| compound | symmetry | system | functional | remark | result |
|---|---|---|---|---|---|
| (0001) alpha-gallium sesquioxide surface | - | slab thickness = 4.5 Å | PBE+D3(BJ) | doubtful: it includes the strain energy of another functional's geometry | surface energy 1.42 J/m² |
| monoclinic AlAs₄Ga₂In | Pm, No. 6 | neutral As vacancy defect (VAs) (next to 3 Ga and 1 In), 32 atoms/cell | PBE+D3(BJ) | doubtful | net spin moment of the cell 0.162 μB; largest spin moment on one atom 0.017 μB |
| trigonal Al₃As₂Sb | P3m1, No. 156 | - | HSE06 hybrid DFT | - | computed smallest direct gap 1.506 eV |
| (100) tetragonal As₂CaCoFe surface | I4̄m2, No. 119 | slab thickness = 5.8 Å | DFT (PBE) | doubtful: the cell's symmetry or starting geometry may have kept it from a lower structure | work function 3.97 eV |
| monoclinic CoNiO₄ | P2/m, No. 10 | - | HSE06 hybrid DFT | - | largest spin moment on one atom 1.048 μB |
| monoclinic Hf₂S₄Se₂Zr | C2/m, No. 12 | - | PBE+D3(BJ) | doubtful | static permittivity 36.0 |
| rhombohedral NaNbO₃ (sodium metaniobate) | R3c, No. 161 | - | PBE+D3(BJ) | - | mean electronic relative permittivity 5.341; long-wavelength refractive index (mean over directions) 2.311; birefringence (extraordinary less ordinary index) -0.066 |
| GaInSeTe | - | free-standing 2D crystal | HSE06@PBE | - | computed widest gap near the Fermi level 1.173 eV; computed gap between filled and empty levels 1.173 eV |